Relaxed structures from a DFT study of a Si vacancy near the interface of SiO2 on Si0.75Ge0.25(001) strained to Si

They can include metastable forms and reference structures, such as a clean host or a free molecule. Learned potentials proposed many of the starting structures, and made any amorphous part.

A periodic cell (Ge20H6O69Si112, charge +1, net moment 1 μB), relaxed in r2SCAN:
207
Lattice="10.8886 0 0 0 10.8886 0 0.5327 0.1803 30.2467" pbc="T T T"
O 2.825 8.225 0.14
O 8.342 2.731 0.246
Si 4.425 4.131 0.63
Si 1.664 7.133 0.572
Si 3.948 9.348 0.597
Si 1.287 1.31 0.694
Si 7.461 7.398 0.731
Si 9.151 9.125 0.716
Si 7.265 1.59 0.754
Si 9.454 3.807 0.82
Si 2.823 5.439 1.824
Si 2.836 0.064 1.948
Si 8.325 5.548 1.95
Si 5.591 8.225 1.915
Si 0.103 8.231 1.95
Si 5.696 2.789 2.054
Si 8.309 10.867 2.08
Si 0.063 2.639 2.167
Si 4.212 6.799 3.228
Si 4.224 1.42 3.3
Si 1.514 4.1 3.294
Si 9.709 6.828 3.347
Si 1.48 9.578 3.317
Si 7.011 4.174 3.381
Si 6.861 9.571 3.377
Si 9.626 1.3 3.494
Si 2.877 8.19 4.634
Si 2.883 2.78 4.685
Ge 0.146 5.432 4.735
Ge 5.539 5.472 4.726
Si 8.303 8.206 4.682
Ge 5.514 0.038 4.764
Si 8.318 2.772 4.766
Ge 0.131 10.837 4.827
Ge 1.532 1.413 6.118
Ge 6.932 1.419 6.148
Si 4.198 4.093 6.125
Si 9.674 4.077 6.148
Ge 1.539 6.849 6.101
Ge 6.956 6.861 6.115
Si 4.164 9.518 6.109
Si 9.611 9.488 6.163
Si 0.134 2.739 7.53
Si 5.545 2.767 7.527
Si 8.312 5.445 7.491
Si 2.869 5.457 7.516
Si 5.551 8.212 7.501
Si 11.004 8.16 7.51
Si 2.852 10.891 7.504
Si 8.286 10.891 7.525
Si 1.485 9.525 8.843
Si 4.187 1.387 8.852
Si 9.649 1.37 8.868
Si 1.521 4.074 8.868
Si 6.956 4.095 8.853
Si 4.217 6.837 8.863
Si 9.659 6.79 8.862
Si 6.912 9.543 8.882
Si 8.309 2.753 10.232
Si 2.859 8.209 10.222
Si 8.293 8.155 10.2
Si 2.876 2.741 10.26
Ge 5.573 5.445 10.25
Ge 11.009 5.399 10.27
Ge 5.513 10.917 10.268
Ge 10.995 10.862 10.256
Ge 1.553 6.796 11.625
Si 9.612 9.464 11.601
Ge 1.522 1.358 11.654
Ge 6.91 1.439 11.652
Si 9.657 4.028 11.674
Si 4.229 4.073 11.654
Ge 6.973 6.816 11.666
Si 4.143 9.557 11.666
Si 8.243 10.833 12.924
Si 2.94 5.452 13.044
Si 10.961 8.102 12.97
Si 5.555 8.226 12.972
Si 11.013 2.674 13.054
Si 5.565 2.805 13.118
Si 8.322 5.402 13.068
Si 2.806 10.875 13.129
Si 9.591 1.227 14.284
Si 1.541 4.073 14.323
Si 6.889 9.556 14.329
Si 4.208 1.4 14.442
Si 9.681 6.754 14.369
Si 4.297 6.887 14.381
Si 1.359 9.425 14.371
Si 6.969 4.147 14.521
Si 8.326 2.595 15.694
Si 2.793 8.133 15.691
Si 10.548 10.438 15.659
Si 3.027 2.951 15.813
Ge 11.049 5.391 15.806
Ge 5.889 5.874 15.901
Ge 5.561 10.885 15.872
O 0.459 0.363 16.836
Si 10.051 3.54 16.928
Si 4.233 4.61 17.039
O 2.226 2.257 17.082
Si 1.798 6.546 17.105
Si 3.952 9.58 17.081
Si 7.252 1.11 17.175
Si 8.919 9.321 17.181
Si 0.696 1.839 17.454
Ge 7.173 7.467 17.53
O 2.993 5.538 17.606
O 8.218 10.752 17.652
H 3.029 10.534 17.753
O 4.968 3.876 18.283
H 9.618 3.932 18.282
O 1.105 7.193 18.422
O 9.891 8.832 18.415
O 6.823 2.005 18.47
Si 5.368 8.604 18.636
O 0.5 1.637 19.025
Si 6.288 3.41 19.091
O 7.455 4.547 19.068
O 9.645 6.294 19.219
Si 10.627 7.595 19.183
Si 8.026 6.055 19.378
O 5.873 9.933 19.471
O 4.778 7.548 19.752
Si 10.922 1.309 20.515
O 5.797 3.16 20.592
O 9.305 1.169 20.715
O 11.047 8.112 20.651
O 0.672 10.76 20.938
O 7.777 6.341 20.966
Si 5.599 10.446 20.991
O 4.627 0.836 21.067
O 3.206 2.989 21.264
O 0.555 2.554 21.368
Si 4.564 7.677 21.365
Si 4.683 2.399 21.487
Si 10.914 9.424 21.591
O 7.013 10.893 21.609
O 3.049 7.229 21.703
Si 8.579 0.234 21.838
O 1.559 4.946 21.817
O 4.885 9.217 21.778
O 9.327 9.684 21.828
Si 1.8 3.334 22.013
O 5.554 6.714 22.19
Si 7.048 6.148 22.406
Si 2.366 6.087 22.626
O 7.024 4.59 22.86
O 5.209 2.608 23.006
O 0.768 9.169 22.993
O 8.779 0.932 23.275
O 3.55 5.286 23.39
O 1.784 2.813 23.533
O 7.743 7.011 23.589
Si 6.246 3.543 23.831
O 1.443 6.762 23.758
H 2.273 3.279 24.217
Si 0.695 8.116 24.209
O 10.063 7.746 24.526
O 7.254 2.581 24.642
Si 8.133 1.226 24.716
O 5.424 4.409 24.93
Si 4.004 5.167 24.925
Si 8.607 7.245 24.937
O 7.219 10.837 25.16
O 1.371 8.747 25.516
O 2.84 4.26 25.61
O 4.111 6.626 25.586
O 9.366 1.471 25.736
O 8.712 5.832 25.742
O 7.98 8.393 25.906
O 5.463 8.887 25.983
H 2.889 10.677 26.138
Si 6.92 9.592 26.158
O 0.782 2.755 26.408
Si 4.572 7.72 26.682
Si 2.181 9.514 26.679
Si 10.18 2.279 26.864
Si 2.067 3.613 26.872
O 9.358 3.638 27.218
Si 8.971 5.215 27.213
O 3.261 8.448 27.297
O 3.125 2.641 27.609
O 5.282 4.208 27.67
O 6.975 10.22 27.662
O 1.663 4.834 27.841
O 5.419 6.896 27.807
O 1.134 10.02 27.811
O 10.189 6.061 27.906
O 5.407 1.494 27.956
O 10.364 1.238 28.104
O 7.613 5.392 28.07
Si 4.587 2.855 28.252
Si 6.033 5.493 28.341
Si 6.176 0.272 28.702
Si 0.584 5.58 28.773
Si 11.029 10.816 28.798
O 9.917 9.781 29.391
O 1.365 6.797 29.5
H 7.715 7.345 29.543
O 5.109 10.239 29.511
O 7.228 0.967 29.709
O 4.448 3.13 29.849
O 10.925 4.508 29.847
H 2.347 2.424 29.945
O 5.788 5.395 29.953
O 0.926 0.38 30.138

A periodic cell (Ge20H6O69Si112, charge +1, net moment 1 μB), relaxed in r2SCAN:
207
Lattice="10.8886 0 0 0 10.8886 0 0.5327 0.1803 30.2467" pbc="T T T"
O 2.816 8.215 0.134
O 8.33 2.726 0.238
Si 4.415 4.122 0.633
Si 1.656 7.124 0.573
Si 3.938 9.338 0.597
Si 1.28 1.306 0.699
Si 7.454 7.392 0.731
Si 9.145 9.118 0.719
Si 7.256 1.583 0.753
Si 9.443 3.798 0.818
Si 2.812 5.429 1.818
Si 2.827 0.054 1.944
Si 8.318 5.54 1.944
Si 0.097 8.22 1.945
Si 5.581 8.218 1.91
Si 5.69 2.781 2.049
Si 8.298 10.861 2.074
Si 0.048 2.63 2.164
Si 4.204 6.788 3.226
Si 4.216 1.411 3.297
Si 1.504 4.089 3.291
Si 9.702 6.817 3.345
Si 1.471 9.567 3.317
Si 7.005 4.165 3.38
Si 6.852 9.561 3.375
Si 9.616 1.288 3.496
Si 2.868 8.179 4.622
Si 2.876 2.77 4.675
Ge 0.137 5.42 4.728
Ge 5.531 5.459 4.716
Si 8.296 8.195 4.672
Si 8.31 2.761 4.756
Ge 0.122 10.826 4.818
Ge 5.505 10.916 4.756
Ge 1.523 1.404 6.111
Ge 6.923 1.411 6.142
Si 4.187 4.083 6.12
Si 9.665 4.064 6.144
Ge 1.532 6.838 6.094
Ge 6.947 6.85 6.108
Si 4.153 9.506 6.103
Si 9.603 9.476 6.159
Si 11.016 2.726 7.518
Si 5.537 2.756 7.515
Si 2.86 5.444 7.503
Si 8.302 5.433 7.48
Si 10.996 8.147 7.498
Si 5.543 8.2 7.487
Si 2.841 10.878 7.492
Si 8.277 10.88 7.511
Si 4.174 1.38 8.839
Si 6.941 4.087 8.846
Si 1.47 9.518 8.836
Si 9.638 1.36 8.858
Si 1.509 4.064 8.86
Si 4.206 6.827 8.853
Si 9.648 6.78 8.851
Si 6.901 9.533 8.869
Si 2.866 2.73 10.247
Si 8.297 2.739 10.216
Ge 5.562 5.437 10.24
Si 8.282 8.146 10.184
Si 2.851 8.201 10.206
Ge 10.979 10.849 10.246
Ge 10.996 5.388 10.254
Ge 5.502 10.905 10.253
Ge 1.506 1.35 11.64
Ge 6.888 1.435 11.637
Si 4.215 4.066 11.643
Ge 1.541 6.784 11.607
Si 9.588 9.454 11.595
Si 9.646 4.017 11.658
Ge 6.961 6.817 11.656
Si 4.125 9.558 11.651
Si 8.232 10.832 12.925
Si 11 2.665 13.037
Si 2.928 5.444 13.03
Si 8.292 5.377 13.05
Si 10.965 8.11 12.952
Si 5.533 8.215 12.965
Si 5.552 2.799 13.108
Si 2.791 10.869 13.116
Si 9.578 1.233 14.281
Si 1.538 4.053 14.302
Si 9.781 6.632 14.297
Si 6.768 9.653 14.288
Si 4.179 1.407 14.425
Si 4.275 6.879 14.376
Si 1.349 9.426 14.371
Si 6.947 4.138 14.521
Si 10.534 10.437 15.641
Si 8.305 2.59 15.689
Si 2.778 8.127 15.685
Si 3.008 2.943 15.807
Ge 11.068 5.343 15.826
Ge 5.865 5.862 15.888
Ge 5.503 10.916 15.899
O 0.425 0.335 16.849
Si 10.032 3.511 16.935
Si 4.22 4.598 17.037
O 2.202 2.232 17.061
Si 1.798 6.54 17.106
Si 3.917 9.572 17.092
Si 7.237 1.108 17.174
Si 8.896 9.309 17.155
Si 0.677 1.813 17.456
Ge 7.15 7.456 17.511
O 2.99 5.533 17.613
O 8.196 10.738 17.631
H 2.982 10.507 17.774
O 4.961 3.854 18.27
H 9.613 3.924 18.287
O 1.09 7.186 18.412
O 9.873 8.82 18.383
O 6.824 1.997 18.476
Si 5.354 8.599 18.631
O 0.502 1.627 19.028
Si 6.28 3.402 19.088
O 7.442 4.544 19.052
O 9.628 6.291 19.201
Si 10.609 7.593 19.167
Si 8.011 6.05 19.368
O 5.862 9.93 19.459
O 4.774 7.54 19.746
Si 10.917 1.303 20.52
O 5.788 3.161 20.588
O 11.027 8.115 20.631
O 9.299 1.164 20.712
O 0.666 10.754 20.939
O 7.763 6.336 20.954
Si 5.591 10.444 20.982
O 4.622 0.836 21.055
O 3.198 2.985 21.255
O 0.549 2.552 21.367
Si 4.556 7.672 21.361
Si 4.675 2.397 21.484
Si 10.903 9.418 21.587
O 7.006 10.889 21.595
O 3.042 7.22 21.697
Si 8.571 0.23 21.836
O 1.553 4.94 21.818
O 4.873 9.215 21.765
O 9.316 9.679 21.823
Si 1.796 3.33 22.013
O 5.549 6.713 22.186
Si 7.042 6.143 22.402
Si 2.363 6.08 22.628
O 7.015 4.584 22.851
O 5.202 2.603 23.001
O 0.761 9.152 22.982
O 8.768 0.927 23.271
O 3.548 5.28 23.388
O 1.788 2.8 23.529
O 7.743 7.004 23.58
Si 6.239 3.539 23.828
O 1.44 6.755 23.758
H 2.264 3.268 24.222
Si 0.689 8.109 24.209
O 10.057 7.737 24.522
O 7.248 2.576 24.635
Si 8.124 1.219 24.716
O 5.419 4.405 24.925
Si 3.996 5.159 24.927
Si 8.6 7.239 24.935
O 7.207 10.831 25.154
O 1.366 8.75 25.507
O 2.832 4.247 25.605
O 4.1 6.618 25.584
O 9.358 1.464 25.731
O 8.702 5.827 25.739
O 7.972 8.39 25.896
O 5.455 8.878 25.977
H 2.884 10.674 26.14
Si 6.909 9.587 26.156
O 0.773 2.748 26.403
Si 4.562 7.712 26.682
Si 2.173 9.511 26.679
Si 10.171 2.272 26.863
Si 2.056 3.606 26.871
O 9.347 3.63 27.21
Si 8.96 5.208 27.212
O 3.251 8.441 27.293
O 3.113 2.635 27.61
O 5.268 4.201 27.666
O 6.963 10.215 27.657
O 1.65 4.832 27.832
O 5.409 6.888 27.804
O 1.121 10.014 27.805
O 10.178 6.053 27.904
O 5.395 1.486 27.951
O 10.354 1.23 28.1
O 7.601 5.383 28.064
Si 4.577 2.847 28.253
Si 6.021 5.484 28.342
Si 6.165 0.265 28.703
Si 0.573 5.572 28.773
Si 11.02 10.81 28.798
O 9.911 9.776 29.393
O 1.355 6.788 29.499
H 7.709 7.339 29.543
O 5.099 10.229 29.507
O 7.217 0.961 29.706
O 4.443 3.121 29.848
O 10.916 4.495 29.841
H 2.342 2.428 29.958
O 5.777 5.387 29.952
O 0.925 0.379 30.129

A periodic cell (Ge20H6O69Si112, charge +2), relaxed in r2SCAN:
207
Lattice="10.8886 0 0 0 10.8886 0 0.5327 0.1803 30.2467" pbc="T T T"
O 2.827 8.215 0.15
O 8.337 2.73 0.249
Si 4.421 4.127 0.624
Si 1.667 7.123 0.577
Si 3.954 9.337 0.6
Si 1.298 1.274 0.672
Si 7.262 1.581 0.741
Si 7.47 7.386 0.739
Si 9.159 9.117 0.724
Si 9.463 3.79 0.824
Si 2.824 5.428 1.835
Si 5.598 8.214 1.922
Si 2.845 0.055 1.957
Si 5.699 2.785 2.05
Si 8.338 5.54 1.961
Si 0.111 8.226 1.963
Si 8.308 10.863 2.082
Si 0.066 2.601 2.159
Si 4.215 6.792 3.234
Si 4.233 1.417 3.306
Si 1.512 4.077 3.291
Si 1.49 9.574 3.327
Si 7.016 4.167 3.382
Si 9.719 6.823 3.361
Si 6.868 9.562 3.385
Si 9.623 1.292 3.502
Si 2.886 8.185 4.648
Si 2.892 2.774 4.695
Ge 0.158 5.418 4.742
Ge 5.548 5.469 4.732
Si 8.315 8.205 4.701
Ge 5.525 0.037 4.772
Si 8.324 2.775 4.775
Ge 0.138 10.835 4.835
Ge 1.53 1.419 6.129
Si 4.206 4.094 6.134
Ge 1.549 6.837 6.113
Ge 6.961 6.857 6.126
Si 4.174 9.517 6.12
Ge 6.942 1.423 6.157
Si 9.681 4.078 6.163
Si 9.629 9.49 6.183
Si 5.56 2.773 7.543
Si 8.322 5.449 7.51
Si 2.885 5.454 7.537
Si 11.018 8.149 7.53
Si 5.563 8.214 7.516
Si 2.852 10.884 7.512
Si 8.313 10.913 7.536
Si 0.148 2.752 7.554
Si 4.172 1.405 8.846
Si 9.664 1.395 8.902
Si 1.524 4.099 8.902
Si 6.966 4.107 8.876
Si 4.228 6.84 8.886
Si 9.661 6.795 8.891
Si 1.49 9.523 8.862
Si 6.94 9.556 8.871
Si 8.308 8.188 10.221
Ge 5.531 10.932 10.238
Si 2.874 2.747 10.281
Si 8.338 2.789 10.274
Ge 11.006 5.415 10.32
Ge 5.602 5.462 10.281
Si 2.865 8.206 10.253
Ge 11.008 10.857 10.277
Ge 6.888 1.471 11.617
Si 9.61 9.497 11.647
Si 4.196 9.553 11.637
Ge 1.515 1.36 11.675
Si 4.224 4.099 11.656
Ge 1.544 6.839 11.694
Ge 6.995 6.863 11.691
Si 9.664 4.065 11.763
Si 8.171 10.841 12.933
Si 5.558 8.229 13.034
Si 11.001 2.628 13.115
Si 5.584 2.836 13.103
Si 2.925 5.445 13.07
Si 8.378 5.527 13.124
Si 10.943 8.164 13.088
Si 2.916 10.919 13.099
Si 9.445 1.26 14.315
Si 1.581 4.002 14.334
Si 1.667 9.318 14.259
Si 4.303 1.387 14.444
Si 6.936 4.276 14.437
Si 4.249 6.894 14.414
Si 6.858 9.586 14.38
Si 9.72 6.832 14.605
Si 8.245 2.789 15.634
Si 3.009 2.799 15.797
Ge 11.146 5.286 15.816
Ge 5.8 5.811 15.914
Si 2.803 8.12 15.875
Ge 5.604 10.899 15.94
Si 9.632 10.62 16.171
Si 9.044 8.28 16.414
O 11.143 0.129 16.693
O 2.141 1.951 16.918
Si 10.071 3.462 16.906
Si 4.245 4.422 17.018
Si 7.285 1.277 17.117
Si 1.849 6.38 17.204
Si 4.017 9.604 17.18
O 8.562 0.266 17.33
Si 0.606 1.607 17.338
O 3.065 5.383 17.615
Ge 7.104 7.283 17.551
O 10.134 8.166 17.676
H 3.081 10.528 17.875
O 5.028 3.722 18.242
H 9.685 3.817 18.285
O 6.876 1.913 18.55
O 1.237 6.83 18.632
Si 5.445 8.589 18.698
O 0.413 1.425 18.908
Si 10.65 7.376 19.006
Si 6.309 3.317 19.137
O 7.485 4.431 19.099
O 9.632 6.135 19.266
Si 8.019 5.936 19.421
O 5.999 9.9 19.523
O 4.831 7.543 19.803
O 10.83 8.314 20.287
Si 10.877 1.319 20.452
O 5.774 3.137 20.623
O 9.266 1.223 20.716
O 4.59 0.817 21.009
O 7.731 6.272 20.98
Si 5.617 10.464 21.012
O 0.62 10.812 20.99
O 0.555 2.65 21.126
O 3.186 2.981 21.263
Si 4.59 7.69 21.417
Si 4.647 2.365 21.496
Si 10.805 9.428 21.457
O 1.568 4.995 21.738
O 3.069 7.253 21.736
O 6.972 11.013 21.671
O 4.91 9.236 21.802
O 9.239 9.711 21.774
Si 8.555 0.288 21.853
Si 1.749 3.376 21.918
O 5.566 6.736 22.266
Si 7.041 6.11 22.445
Si 2.378 6.081 22.619
O 0.679 8.958 22.78
O 6.975 4.551 22.887
O 5.17 2.544 23.016
O 8.819 0.934 23.302
O 1.591 2.849 23.429
O 3.542 5.234 23.361
O 7.81 6.959 23.587
Si 6.204 3.486 23.845
O 1.453 6.712 23.779
H 2.076 3.268 24.147
Si 0.691 8.091 24.136
O 7.224 2.533 24.647
O 10.09 7.751 24.601
Si 8.126 1.195 24.732
O 5.374 4.337 24.945
Si 3.967 5.116 24.908
Si 8.629 7.218 24.959
O 7.221 10.789 25.141
O 1.436 8.889 25.312
O 2.78 4.224 25.574
O 4.098 6.578 25.559
O 9.328 1.451 25.782
O 8.736 5.803 25.756
O 7.952 8.348 25.914
O 5.437 8.861 25.966
Si 6.899 9.557 26.148
H 2.917 10.726 26.195
O 0.753 2.733 26.416
Si 4.53 7.693 26.647
Si 2.165 9.536 26.6
Si 10.155 2.264 26.894
Si 2.038 3.598 26.863
Si 8.957 5.203 27.238
O 3.195 8.416 27.216
O 9.341 3.625 27.263
O 3.104 2.641 27.611
O 6.948 10.204 27.647
O 5.26 4.202 27.67
O 1.056 9.974 27.709
O 1.641 4.832 27.822
O 5.364 6.889 27.8
O 5.388 1.487 27.959
O 10.163 6.052 27.951
O 10.358 1.23 28.138
O 7.583 5.403 28.063
Si 4.569 2.849 28.25
Si 6.002 5.496 28.332
Si 6.166 0.263 28.692
Si 0.58 5.569 28.78
Si 11.037 10.783 28.766
O 9.931 9.767 29.404
O 1.369 6.781 29.51
O 5.107 10.231 29.517
H 7.723 7.328 29.553
O 7.225 0.956 29.699
O 4.441 3.124 29.851
O 10.948 4.49 29.865
O 5.767 5.401 29.949
H 2.35 2.43 29.96
O 1.014 0.319 30.071

A periodic cell (Ge20H6O69Si112, charge +2), relaxed in r2SCAN:
207
Lattice="10.8886 0 0 0 10.8886 0 0.5327 0.1803 30.2467" pbc="T T T"
O 2.827 8.212 0.134
O 8.342 2.715 0.247
Si 4.431 4.119 0.623
Si 1.663 7.124 0.566
Si 3.951 9.336 0.584
Si 1.29 1.303 0.682
Si 7.464 7.386 0.725
Si 9.153 9.113 0.713
Si 7.266 1.574 0.754
Si 9.451 3.796 0.815
Si 2.824 5.425 1.814
Si 2.839 0.055 1.935
Si 8.324 5.537 1.947
Si 0.106 8.221 1.948
Si 5.593 8.213 1.907
Si 5.699 2.776 2.051
Si 8.311 10.852 2.083
Si 0.066 2.629 2.157
Si 4.215 6.785 3.218
Si 4.226 1.405 3.293
Si 1.517 4.086 3.288
Si 9.71 6.815 3.344
Si 1.487 9.569 3.307
Si 7.014 4.161 3.375
Si 6.863 9.552 3.376
Si 9.632 1.29 3.487
Si 2.881 8.178 4.621
Si 2.886 2.764 4.678
Ge 0.148 5.417 4.726
Ge 5.539 5.458 4.715
Si 8.307 8.187 4.684
Si 8.322 2.76 4.756
Ge 0.138 10.828 4.814
Ge 5.515 10.911 4.756
Ge 1.539 1.397 6.116
Ge 6.938 1.404 6.135
Si 4.202 4.076 6.117
Si 9.676 4.062 6.143
Ge 1.543 6.836 6.086
Ge 6.955 6.835 6.113
Si 4.168 9.5 6.103
Si 9.624 9.479 6.153
Si 0.136 2.725 7.52
Si 5.552 2.748 7.512
Si 2.871 5.446 7.498
Si 8.311 5.419 7.49
Si 5.553 8.192 7.492
Si 11.016 8.15 7.496
Si 2.856 10.869 7.499
Si 8.296 10.88 7.508
Si 4.2 1.365 8.838
Si 9.654 6.791 8.836
Si 1.498 9.503 8.849
Si 9.655 1.355 8.862
Si 1.522 4.066 8.851
Si 6.955 4.061 8.859
Si 4.215 6.817 8.856
Si 6.931 9.521 8.857
Si 2.882 2.727 10.226
Si 8.311 2.714 10.243
Ge 5.57 5.424 10.234
Ge 11.002 5.409 10.233
Si 8.298 8.144 10.192
Si 2.873 8.186 10.236
Ge 10.993 10.839 10.244
Ge 5.54 10.886 10.241
Ge 1.532 1.343 11.615
Si 4.221 4.052 11.63
Si 9.647 4.054 11.633
Ge 1.528 6.785 11.622
Ge 6.966 6.802 11.645
Si 9.611 9.451 11.608
Ge 6.918 1.372 11.67
Si 4.201 9.532 11.658
Si 11.03 2.714 12.962
Si 2.914 5.423 13.01
Si 10.942 8.098 12.995
Si 5.594 8.195 13.011
Si 8.238 10.75 12.997
Si 5.563 2.771 13.078
Si 8.313 5.415 13.054
Si 2.873 10.884 13.062
Si 9.593 1.334 14.197
Si 1.519 4.06 14.298
Si 4.253 6.842 14.342
Si 1.483 9.423 14.306
Si 4.238 1.377 14.422
Si 9.605 6.79 14.404
Si 6.941 4.119 14.462
Si 6.939 9.419 14.48
Si 10.663 10.545 15.372
Si 8.295 2.612 15.667
Si 2.799 8.093 15.695
Si 2.917 2.817 15.769
Ge 11.005 5.376 15.764
Ge 5.702 5.679 15.841
Ge 5.556 10.844 15.887
O 2.004 1.919 16.831
Si 9.977 3.577 16.941
O 10.921 0.265 17.094
Si 4.069 4.465 17.056
Si 1.732 6.513 17.071
Si 3.892 9.591 17.082
Si 7.21 1.154 17.152
Si 9.561 10.028 17.255
Ge 6.853 7.228 17.425
Si 0.544 1.841 17.516
O 2.877 5.461 17.596
H 2.923 10.536 17.698
O 8.29 10.905 17.698
O 4.86 3.846 18.323
H 9.544 3.964 18.294
O 9.875 8.886 18.324
O 6.74 2.014 18.444
O 1.034 7.198 18.366
Si 5.27 8.592 18.631
O 7.39 4.519 19.044
O 0.542 1.708 19.095
Si 6.208 3.4 19.1
O 9.524 6.369 19.101
Si 10.563 7.615 19.119
Si 7.93 6.04 19.336
O 5.874 9.882 19.451
O 4.717 7.527 19.749
Si 10.922 1.307 20.574
O 5.762 3.147 20.606
O 10.973 8.114 20.586
O 9.301 1.153 20.704
O 7.733 6.323 20.925
O 0.656 10.73 20.905
O 4.62 0.812 21.033
Si 5.59 10.42 20.972
O 3.179 2.942 21.284
Si 4.53 7.657 21.374
Si 4.662 2.364 21.504
O 0.536 2.517 21.472
Si 10.889 9.399 21.574
O 7.004 10.877 21.576
O 3.019 7.205 21.715
Si 8.563 0.223 21.836
O 4.864 9.201 21.76
O 9.31 9.674 21.822
O 1.545 4.91 21.859
Si 1.801 3.305 22.078
O 5.538 6.7 22.178
Si 7.029 6.126 22.39
Si 2.357 6.06 22.657
O 6.998 4.566 22.834
O 0.771 9.113 22.945
O 5.205 2.565 23.013
O 8.767 0.926 23.262
O 3.555 5.266 23.398
O 1.829 2.779 23.591
O 7.75 6.986 23.555
Si 6.241 3.52 23.827
O 1.439 6.738 23.788
Si 0.688 8.103 24.205
H 2.297 3.262 24.28
O 10.05 7.748 24.504
O 7.263 2.573 24.633
Si 8.137 1.216 24.717
O 5.425 4.386 24.926
Si 4.011 5.154 24.937
Si 8.599 7.229 24.917
O 7.223 10.826 25.153
O 1.361 8.776 25.486
O 2.842 4.259 25.624
O 4.132 6.619 25.575
O 9.38 1.462 25.719
O 8.713 5.817 25.719
O 7.959 8.372 25.879
O 5.452 8.892 25.99
H 2.897 10.675 26.145
Si 6.916 9.582 26.154
O 0.784 2.754 26.421
Si 4.567 7.715 26.683
Si 2.175 9.513 26.671
Si 10.179 2.271 26.861
Si 2.072 3.604 26.888
O 9.345 3.625 27.204
Si 8.97 5.205 27.196
O 3.239 8.427 27.28
O 3.135 2.625 27.606
O 5.284 4.201 27.664
O 6.988 10.209 27.656
O 5.409 6.891 27.811
O 1.123 10.011 27.8
O 5.423 1.485 27.949
O 1.679 4.823 27.861
O 10.198 6.046 27.879
O 10.352 1.228 28.099
O 7.614 5.398 28.051
Si 4.599 2.843 28.247
Si 6.035 5.488 28.336
Si 6.184 0.258 28.696
Si 0.581 5.573 28.768
Si 11.023 10.808 28.791
O 9.916 9.772 29.391
O 1.351 6.795 29.5
H 7.721 7.332 29.538
O 5.111 10.222 29.495
O 7.23 0.945 29.713
O 4.46 3.115 29.844
O 10.909 4.505 29.838
H 2.353 2.422 29.939
O 5.799 5.383 29.949
O 0.929 0.375 30.126
